monoclinic ordered SiSe1.5S0.5 [Cm], N at the S position, in the growth that favours it most
functional: r2SCAN+rVV10 with HSE06 band edges
remark: further charges may be stable
energy of formation for net charge 0 with the electron chemical potential at the VBM: 2.46 eV
energy of formation for net charge -1 with the electron chemical potential at the VBM: 3.73 eV